First-principles data

1. Co2ZrSi2 [I4/mmm]: MS1 computed E_gap 0.00 eV
2. Co2PdPtNi5 [P1]: HSEsol computed E_gap 0.00 eV
3. ordered HgS0.2Te0.8 [Imm2]: Hartree-Fock computed E_gap 5.23 eV
4. Y3Pt4As4 [Immm]: HSEsol computed E_gap 0.00 eV
5. MnFe3Co2Ni4 [Pmm2]: DFT-HSE06 computed E_gap 0.00 eV
6. PbCaZnS3 [Cmcm]: HSE12s computed E_gap 2.88 eV
7. Al2GeSe [I-42d], at 4 GPa: DFT-HSE06 computed E_gap 1.72 eV
8. BaBi2O6 [P-31m], at 7.5 GPa: DFT-PBEsol computed E_gap 1.55 eV; vs measured: BaBi2O6 (PbSb2O6 type, P-31m) at ambient pressure: band gap = 1.93 eV
9. TeAs2 [P-3m1], at 1.5 GPa: rev-vdW-DF2 computed E_gap 0.00 eV
10. AuNCO [R-3]: B3LYP computed E_gap 3.31 eV
11. CTe2 [Cmce]: HSE06+D3(BJ) computed E_gap 0.99 eV
12. ordered YP0.8Sb0.2 [R-3m]: SCAN computed E_gap 0.00 eV
13. Ti8Al4CN3 [P-3m1]: DFT-r2SCAN computed E_gap 0.00 eV
14. HfZrSnTe6 [P3m1], -0.8% biaxial strain in the (11-20) plane: DFT-HSE06 computed E_gap 0.00 eV
15. Pd2NiSi4 [C2/m], +1.6% uniaxial strain along [100]: mTASK computed E_gap 0.00 eV
16. Mn4FeIr3 [I4/mmm]: rMS-RPBEl computed E_gap 0.00 eV